Calculated properties

| formula | space group | theory | result |
|---|---|---|---|
| Ag3VSe3S | R3m | r²SCAN+rVV10 | rms vibrational amplitude of silver along a single axis at T = 298 K 0.199 Å; rms vibrational amplitude of vanadium along a single axis at T = 298 K 0.124 Å; rms vibrational amplitude of selenium along a single axis at T = 298 K 0.162 Å; rms vibrational amplitude of sulfur along a single axis at T = 298 K 0.157 Å |
| lead bromide chloride | No. 62 | r²SCAN+rVV10 | rms vibrational amplitude of lead along a single axis at T = 298 K 0.156 Å; rms vibrational amplitude of bromine along a single axis at T = 298 K 0.133 Å; rms vibrational amplitude of chlorine along a single axis at T = 298 K 0.125 Å |
| K2CdP2O7 | C2/c | r2SCAN | rms vibrational amplitude of potassium along a single axis at T = 298 K 0.130 Å; rms vibrational amplitude of cadmium along a single axis at T = 298 K 0.090 Å; rms vibrational amplitude of phosphorus along a single axis at T = 298 K 0.084 Å; rms vibrational amplitude of oxygen along a single axis at T = 298 K 0.116 Å |
| Mg3BN3 | P63/m | r2SCAN | rms vibrational amplitude of magnesium along a single axis at T = 298 K 0.070 Å; rms vibrational amplitude of boron along a single axis at T = 298 K 0.062 Å; rms vibrational amplitude of nitrogen along a single axis at T = 298 K 0.065 Å |
| barium rhodium germanide (BaRh2Ge2) | No. 139 | r2SCAN | rms vibrational amplitude of barium along a single axis at T = 298 K 0.097 Å; rms vibrational amplitude of rhodium along a single axis at T = 298 K 0.080 Å; rms vibrational amplitude of germanium along a single axis at T = 298 K 0.085 Å |
| calcium molybdenum oxide (Ca2Mo3O8) | No. 2 | r²SCAN+U | rms vibrational amplitude of calcium along a single axis at T = 298 K 0.082 Å; rms vibrational amplitude of molybdenum along a single axis at T = 298 K 0.069 Å; rms vibrational amplitude of oxygen along a single axis at T = 298 K 0.084 Å |
| Sr(OH)2·H2O | Pmc21 | r²SCAN+rVV10 | rms vibrational amplitude of strontium along a single axis at T = 298 K 0.096 Å; rms vibrational amplitude of oxygen along a single axis at T = 298 K 0.120 Å; rms vibrational amplitude of hydrogen along a single axis at T = 298 K 0.175 Å |
| ZnGa2GeN4 | I-42m | r2SCAN | rms vibrational amplitude of zinc along a single axis at T = 298 K 0.068 Å; rms vibrational amplitude of gallium along a single axis at T = 298 K 0.059 Å; rms vibrational amplitude of germanium along a single axis at T = 298 K 0.054 Å; rms vibrational amplitude of nitrogen along a single axis at T = 298 K 0.063 Å |